Calculated properties

[DD-PBE0 on HSE06 geometries] alpha-quartz O2Si (P3_221), Al incorporated on the Si sublattice paired with Cu in an interstitial position (Al_Si–Cu_i), charge +1, spin 1/2, about C1 symmetry, nucleus: Cu with 3 O at 1.86 to 1.99 Å, part of the defect and with the most spin (remark: not checked against measurements): C_Q(⁶³Cu) = 86.5 MHz